Calculated properties

reidite (ZrSiO4) (I41/a), neutral Zr vacancy, 24-atom cell
functional: DFT-r2SCAN
computed largest E_g near the Fermi energy: 3.000 eV
computed ε(lowest unoccupied) − ε(highest occupied): 0.000 eV
observed: undoped ZrSiO4 (amorphous): band gap 6.0 eV